antiparallel bilayer of MoSe2 in AbA AcA stacking, registry given bottom first, anions in caps / DFT-LDA (remark: not checked against measurements) / energy relative to AbA BaB stacking 76.65 meV per unit cell / interlayer spacing between the facing atomic planes 3.748 Å
TiAl (P4/mmm, tetragonal), indexed in the four-atom cell setting / r2SCAN meta-GGA (remark: not checked against measurements) / bulk ballistic conductance per area at 300 K (along [001]) 0.711 ×10¹⁵ S/m²
oxygen vacancy (V_O) close to the interface between amorphous Al<sub>2</sub>O<sub>3</sub> and amorphous In<sub>3</sub>GaZn<sub>2</sub>O<sub>8</sub>, 2.6 Å into the amorphous In3GaZn2O8 from interface 1, total charge 0, reaction: the O vacancy + H2 → 2 H on its cations / r2SCAN+rVV10 (remark: one path at one site in one model; not checked against measurements) / energy of the transition state relative to the neutral site alone and H2 in the gas 1.30 eV / energy of the final state relative to the neutral site alone and H2 in the gas 0.41 eV
amorphous HfSiO4, reaction Hf-O + NH3 → Hf-NH2 + H-O of one molecule with one Hf-O bond, mean over 3 typical bonds / PBE0-D3(BJ) on r2SCAN+rVV10 geometries (remark: barely checked against measurements; a learned potential made the glass; probably about 0.2 eV too low, to judge by coupled cluster on molecules; the search is unsure in glasses with a metal; at some sites the attacked bond doesn't fully break) / transition-state energy (relative to the free gas and the empty glass) 1.38 eV
ZnInGaO<sub>4</sub> (R3m, rhombohedral), iron dopant on a zinc site, ordered structure, charge state +1, 5 unpaired electrons, phonon-carrier scattering neglected, defect concentration 1×10²⁰ cm⁻³, T = 300 K, RTA / r2SCAN + T-matrix and Boltzmann transport (remark: this method missed its lab check on dopants that give free carriers; the defect's scattering is probably a little low; leaves out scattering by the defect's spin or reorientation; the real, disordered material conducts heat much less well) / phonon frequency (below which 50% of the heat is carried) 1.7 THz / phonon mean free path (below which 50% of the heat is carried) 190 nm
the gas-phase dissociative ionization e⁻ + AlMe(nPr) → AlMe⁺ + nPr + 2 e⁻ / B2GP-PLYP-D3(BJ)//ωB97X-D3(BJ) (remark: not checked against measurements) / thermochemical threshold energy at 0 K 9.31 eV
CH<sub>2</sub>CH on Si-terminated tetragonal MoSi<sub>2</sub>(112) / rev-vdW-DF2 / shortest bond from adsorbate C to surface Si 1.88 Å / longest C-H bond length within the adsorbate 1.10 Å / C-C bond length within the adsorbate 1.34 Å
BaOs<sub>4</sub>Sb<sub>12</sub> skutterudite, r2SCAN-relaxed structure / r2SCAN+SOC + Boltzmann transport with a constant mean free path (remark: the same calculation in r2SCAN missed its lab check) / apparent carrier density from the size of the mean Hall coefficient at 295 K 1.97 ×10²² cm⁻³ / Hall mobility at 295 K per nm of mean free path 0.812 cm²/(V s)
a-Al<sub>2</sub>O<sub>3</sub> functionalized with OH at 7.2 groups/nm², C atom (bonded to 3 H and C) of intact adsorbed EtSH, adsorption density 0.90 nm⁻² / PBEsol ΔSCF on r2SCAN+rVV10 geometries (remark: not checked against measurements; one small patch, and a learned potential made the glass; the surface is metastable, as it has a lower form) / core-level C 1s binding-energy shift (relative to C bonded to 3 H and C in gaseous EtSH) -0.73 eV
two-atom system of uncharged La and Lu in free space, different orbitals for different spins, lowest state found / scalar-relativistic CCSD(T) (remark: unlike r2SCAN's) / net number of unpaired spins (0.6 Å apart) 2 / net number of unpaired spins (0.7 Å apart) 2 / net number of unpaired spins (2.4 Å apart) 0.00 / net number of unpaired spins (2.6 Å apart) 0.00
hydroxylated (-111)-oriented monoclinic HfO<sub>2</sub> surface with 2.3 × 10¹⁴ terminal and 2.3 × 10¹⁴ bridging OH per cm², band of the C-O stretch of CO bonded to Mo (the higher in wavenumber of 2 such; one mode per cell) at the reacting site after the step Mo(CO)6 → Mo(CO)5* + CO, A<sub>cell</sub> = 1.3 nm² / r2SCAN+rVV10 (remark: such values missed their lab check in r2SCAN+rVV10; the product may have lower forms) / harmonic wavenumber 2131 cm-1 / harmonic wavenumber with D in place of H 2132 cm-1
β-Ga<sub>2</sub>O<sub>3</sub> (C2/m, monoclinic), barium dopant on a gallium site, Wyckoff position 4i, 4-fold coordinated by O at 1.85 Å on average, Δμ<sub>i</sub> = 0 for all elements (elemental references) / HSE06 hybrid DFT (remark: not checked against measurements) / formation energy with Fermi level in mid gap 3.38 eV / most stable charge with Fermi level in mid gap -1 e / formation energy with Fermi level at valence band top (charge +2) 0.53 eV / formation energy with Fermi level at valence band top (charge -1) 5.49 eV
Co atom dissolved interstitially in amorphous HfO<sub>2</sub>, 0 charge state, average over supercells / r2SCAN meta-GGA (remark: a learned potential made the glass) / Bader charge of Co (at the start of migration) 0.41 e / net spin moment (at the start of migration) 1 μB / distance from Co to its nearest atom (at the start of migration) 1.96 Å / strain energy of the glass (at the start of migration) 1.04 eV
the gas-phase dissociative electron attachment e⁻ + SnOCl2 → SnOCl⁻ + Cl / CCSD(T)//ωB97X-D3(BJ) (remark: not checked against measurements) / thermochemical threshold energy at 0 K -0.47 eV
amorphous phase of LaAlO<sub>3</sub>, reaction La-O + NH3 → La-NH2 + H-O of one molecule with one La-O bond, at one 2.79 Å bond picked for a low transition state, with the attacked La bonded to 6 O, and the leaving O to 4 La at angles of 87°, 127° and 130° to the bond, at the transition state / r2SCAN+rVV10 (remark: a learned potential made the glass; other bonds change too; the attacked bond doesn't fully break) / Bader charge of the attacked La 2.12 e / Bader charge of the leaving O -1.37 e / Bader charge of the molecule's N -1.54 e / Bader charge of the transferred H 0.57 e
α-cristobalite SiO2(101) with 4.9 single silanols per nm², etch step (*O)Si(OH)3 + H3PO4(g) → *OH + Si(OH)3(OPO(OH)2)(g) (H3PO4 breaking the last Si-O back bond; once the site has reacted with 2 H2O), 1.63 nm² cell / HSE06-D3(BJ)//r2SCAN+rVV10 with a ωB97M-V cluster correction (remark: r2SCAN+rVV10 missed its lab check on barriers; a better way to the gas may need less) / overall barrier (largest rise from any state to a later one, desorption included) 1.93 eV
the gas-phase dissociation MoH2Cl3 → MoHCl3 + H / r2SCAN-D4//ωB97X-D3(BJ) (remark: not checked against measurements) / bond dissociation energy at 0 K 1.89 eV
an isolated pair of neutral Ba and Lu atoms, lowest electronic state found, relative to the separate atoms / scalar-relativistic Hartree-Fock (remark: not checked against measurements) / interaction energy (0.4 Å apart) 8446.3 eV / interaction energy (0.45 Å apart) 5814.6 eV / interaction energy (0.5 Å apart) 4137.5 eV / interaction energy (0.6 Å apart) 2254.3 eV / interaction energy (0.7 Å apart) 1287.3 eV / interaction energy (0.8 Å apart) 766.8 eV
decomposition CH<sub>2</sub>NH<sub>2</sub>* → CHNH<sub>2</sub>* + H* over MnP-structured RhSi (011), Si termination, axes b < a < c / optB88-vdW//rev-vdW-DF2 (remark: not checked against measurements) / reaction energy (each species adsorbed separately) 0.38 eV
amorphous In-Ga-O with In:Ga = 1:5, O atom (neighbours Ga at 1.81 Å (which has 4 O), Ga at 1.97 Å (5 O), In at 2.10 Å (5 O); 2.43 Å from the defect) at interstitial H (charge -1; as H on metal; nearest metals Ga at 1.5 Å, Ga at 2.5 Å, In at 2.5 Å, Ga at 3.0 Å and Ga at 3.2 Å) / r2SCAN ΔSCF (remark: not checked against measurements; a learned potential made the glass; usually not the lowest form at this charge; includes a lasting rearrangement of the glass; without the cell's charged background, about 0.2 eV higher per unit of positive charge) / core-level O 1s binding-energy shift (relative to its element's mean in the defect-free film) -0.66 eV
Ta<sub>2</sub>C (P-3m1, trigonal), silicon diffusion by exchange with a vacancy, Ta-site substitutional–vacancy pair, vacancy also on the Ta site / RPBE on r2SCAN geometries (remark: not checked against measurements) / solute-vacancy binding energy (positive if they attract) 1.01 eV
the reaction Ta(CH3)* → Ta(CH2)* + H* on Al-terminated Al3Ta(110) / rev-vdW-DF2 (remark: this method puts whole depositions too far uphill) / reaction energy (each species adsorbed separately) 0.37 eV
undoped tetragonal ZrO<sub>2</sub> (P42/nmc) with charge-uncompensated vacancies on 1.56% of O sites, coherent with the polar phase's (111) plane at 0% biaxial strain, in its own energetically preferred orientation, Zr<sub>32</sub>O<sub>63</sub> simulation cell / r2SCAN+rVV10 / volume per cation site 33.59 Å³ / mean in-plane stress (positive if tensile) 0.4 GPa
H-terminated Si(111) (one H per surface Si atom), band of the bend of SiH bonded to three Si (10 modes per cell) at the reacting site before the step Si-H* + SiMe3(NMe2) → Si-SiMe3* + HNMe2, A<sub>cell</sub> = 1.2 nm² / r2SCAN+rVV10 / harmonic wavenumber (intensity-weighted mean) 625 cm-1 / harmonic wavenumber with D in place of H 466 cm-1
amorphous In-Zn-O with In:Zn = 1:1, O atom (bonded to 3 In and 1 Zn at 1.91 to 2.20 Å), quenched, defect-free, sample ID 3 / r2SCAN with semicore states (remark: such values missed their lab check; a learned potential made the glass) / quadrupole coupling C_Q of ¹⁷O -1.44 MHz
AlAs, arsenic-on-aluminum antisite defect, charge 0, atom: Al with 4 As at 2.45 to 2.46 Å, 4.1 Å from the defect / r2SCAN ΔSCF (remark: such values missed their lab check, which had only other elements) / core-level Al 2p binding-energy shift (relative to the perfect crystal) 0.00 eV / initial-state part of the Al 2p shift (relative to the perfect crystal) 0.02 eV / final-state (screening) part of the Al 2p shift (relative to the perfect crystal) -0.02 eV
adsorbed CH<sub>3</sub>CH<sub>2</sub>CH<sub>2</sub>CH on Al-terminated θ-CuAl<sub>2</sub>(001) / rev-vdW-DF2 / shortest bond from adsorbate C to surface Al 2.00 Å / C-C bond length within the adsorbate 1.53 Å
a-In–Ga–Zn–O with cation ratio In:Ga:Zn = 3:1:1, O atom (neighbours Ga at 2.11 Å (which has 5 O), In at 2.16 Å (6 O), In at 2.17 Å (6 O), In at 2.28 Å (4 O); 3.07 Å from the defect) at an O vacancy (charge +1; the missing O was bonded to 4 In; nearest metals In at 2.1 Å, In at 2.2 Å, In at 2.6 Å, In at 2.6 Å and In at 3.7 Å) / r2SCAN meta-GGA (remark: a learned potential made the glass; the structure isn't a minimum in HSE06; it may ionize in a larger cell; this form is never the stable one in HSE06) / net s spin on the atom (in its PAW sphere) 0.007 electrons / net p spin on the atom (in its PAW sphere) 0.041 electrons
gas-phase reaction CF2CCHC(CF2)OH → CF2CCCCF2 + H2O / r2SCAN+rVV10//PBE0-D3(BJ) (remark: the same calculation in ωB97M-V missed its lab check on main-group barriers) / activation enthalpy at 298 K (one step) 324.9 kJ/mol
Ta2Te3 (C2/m), r2SCAN structure, axes b < c < a / r2SCAN + Boltzmann transport with a constant mean free path (remark: this method missed its lab check; without dispersion, so weakly bound layers or chains may lie too far apart; so anisotropic that a polycrystal's value can lie far from the mean) / apparent carrier density from the size of the mean Hall coefficient at 295 K 0.521 ×10²² cm⁻³ / Hall mobility at 295 K per nm of mean free path 2.09 cm²/(V s)
CH<sub>3</sub>CH<sub>2</sub>CH<sub>2</sub>CH* → CH<sub>3</sub>CH<sub>2</sub>CH<sub>2</sub>C* + H* on Co(0001) / harmonic transition-state theory on r2SCAN+rVV10//rev-vdW-DF2 (remark: the same calculation in rev-vdW-DF2 missed its lab check on barriers) / log10 of the forward rate constant in s⁻¹ (200 °C) 11.5 / log10 of the forward rate constant in s⁻¹ (300 °C) 11.8 / log10 of the forward rate constant in s⁻¹ (400 °C) 12.1 / log10 of the backward rate constant in s⁻¹ (300 °C, per site at unit coverages) 7.2
CoSi<sub>2</sub> (Fm-3m, cubic), self-supporting film (orientation (111), thickness 1.84 nm), 18 atomic layers, Si termination top and bottom, bulk-truncated d<sub>12</sub>(Si–Co) = 0.77 Å, ordered N adatoms (8.2 nm⁻²) on the top face only, 300 K, I ∥ [10-1] / r2SCAN meta-GGA (remark: not checked against measurements; the adsorbed layer is unstable against desorbing as molecules) / ballistic conductance per width 15.5 G₀/nm / ballistic conductance per cross-sectional area 0.653 ×10¹⁵ S/m² / ratio to the bulk's ballistic conductance per area 0.818 / ratio to the bulk's conductivity (at the same constant relaxation time) 0.618 / ratio to the clean film's ballistic conductance (along the same crystal direction) 0.799